First-principles data

Calculations on glide on (0001) with slip vector 1/3[1-100] in hexagonal GaN in P6_3mc, #186 (in the glide set, under 3% compressive strain along the plane's normal, counting the work against that constant stress) with LDA on r2SCAN geometries (remark: not checked against measurements) yield an unstable stacking fault energy γ_usf with relaxation only normal to the slip plane of 2192 mJ/m² and a generalized stacking fault energy (GSFE) at the end of the slip path, relaxed only normal to the fault plane of 49.4 mJ/m².
Calculations on molecular O2 at an interstitial site in a-In-Zn-O (In:Zn atomic ratio 1:3) (at a site beside a void where it rests at charge 0 as a triplet O2 molecule, with O bonded to no metal, and O bonded to Zn at 2.27 Å) with DD-PBE0 (remark: a learned potential made the glass; not checked against measurements, and a related check on crystals missed; one site in one model; includes a lasting rearrangement of the glass) yield a charge-state transition level (0/2-) under the CBM of 0.89 eV and a charge-state transition level (-/2-) under the CBM of 0.52 eV.
Calculations on the gas-phase electron–GeOCl2 collision process yielding the GeCl2⁺ fragment ion, a neutral O atom and 2 free electrons with r2SCAN-D4//ωB97X-D3(BJ) (remark: not checked against measurements) yield a thermochemical threshold E_th(0 K) of 13.43 eV.
With r2SCAN on r2SCAN+rVV10 geometries, we obtain for a free-standing (001) film of 6 cation layers cut from polar orthorhombic (Pca21) HfO2 (polar axis c, 1×2 cell, with 2 × (OH⁻ added on the positive face and H⁺ added on the negative face), doped with 1 Zr for Hf per 52 Å² cell, dopants in the outermost cation layer at the polarization's negative face) (remark: not checked against measurements) a solution energy (taking up monoclinic ZrO2 and giving off monoclinic HfO2) of -0.148 eV per Zr.
Calculations on hydroxylated m-HfO2(001) (7.6 bridging OH/nm²) after adsorption of 5.7 HF/nm² (1.05 nm² cell) with r2SCAN+rVV10 (remark: a rebuilt layer, which a real surface needn't reach) yield a mean net atomic charge (Bader) before modification, surface Hf that gains 1 added F neighbors of 2.70 e, a mean net atomic charge (Bader) after modification, surface Hf with 1 added F neighbours of 2.77 e, a pre-modification average Hf–O back-bond distance (bonds that remain unbroken) at surface Hf sites that bind 1 added F of 2.129 Å and a ⟨d(Hf–O)⟩ of the intact back bonds after modification for surface Hf bonded to 1 of the added F atoms of 2.160 Å.
Calculations on the gas-phase dissociation disilazane → SiH3NHSiH2 + H with ωB97M-V//ωB97X-D3(BJ) (remark: not checked against measurements) yield a BDE(0 K) of 3.89 eV.
Calculations on an α-In2Se3 bilayer whose upper layer (4-fold side down) shifts laterally from BcCaB to CaAbC over an AcBbA lower layer (4-fold side up) (under a vertical pressure of 1 GPa, sites lettered from the bottom, anions in capitals) with LDA (remark: not checked against measurements; a layer's own planes slip at some shifts, so it may keep its form only by symmetry) yield an in-plane lattice constant held at the single-layer value of 3.982 Å, an electrostatic potential step change (top − bottom, in vacuum) of 36.0 mV, an out-of-plane 2D switchable polarisation (magnitude of ΔP_z/2) of 0.159 pC/m and a critical shear stress for interlayer sliding of 549 MPa.
With r2SCAN+rVV10//rev-vdW-DF2, we obtain for CHCCO adsorbed on Cu(111) (remark: the same calculation in rev-vdW-DF2 missed its lab check) a formation energy relative to CH4(g), H2O(g) and H2(g) of 6.03 eV.
Calculations on c-CH2CH2CH2CH2CHCH/Co(0001) with detailed balance with unit sticking on r2SCAN+rVV10//rev-vdW-DF2 (remark: the same calculation in rev-vdW-DF2 missed its lab check on binding energies) yield a log10 of the desorption rate constant in s⁻¹ at 200 °C of 3.6, a log10 of the desorption rate constant in s⁻¹ at 300 °C of 6.0 and a log10 of the desorption rate constant in s⁻¹ at 400 °C of 7.7.
Calculations on gaseous HfCl2Br2 (name: dibromodichlorohafnium) with B2GP-PLYP-D3(BJ)//ωB97X-D3(BJ) (remark: not checked against measurements) yield a vertical ionization potential of 10.94 eV, an adiabatic ionisation energy of 10.55 eV, an EA_v of 0.58 eV, an adiabatic electron affinity of 1.14 eV and a first VDE of the corresponding monoanion of 2.15 eV.
Calculations on the gas-phase reaction GaMe2(OMe) → GaMe2 + OMe with ωB97M(2)//PBE0-D3(BJ) (remark: not checked against measurements) yield a bond dissociation enthalpy at 298 K of 403.3 kJ/mol.
Calculations on Hf(NO3)4 adsorbed on a full inhibitor layer of acetylacetone (enol) (bound by Hacac → C5H7O2* + ½ H2; 2.5 per nm²) on clean Ru(0001) surface (1.57 nm² cell) with r2SCAN+rVV10 (remark: it binds more strongly between the inhibitors; the adsorbed precursor is ionized, so this holds only at about one per cell) yield a shortest O–C distance between the molecule and an inhibitor (O in the molecule, C in the inhibitor) of 2.91 Å, a precursor Hf height above the top non-hydrogen atom of the undisturbed layer of 0.3 Å and a Bader charge of the adsorbate of -0.44 e.